crystal & symmetry & theory & DOS within ~0.2 eV of E_F [states/eV per atom] \\
\hline
Cu2GeSe2Te & Imm2 & r2SCAN+SOC & 0.049 \\
Au₃Sn & Pmmn & HSE & 0.224 \\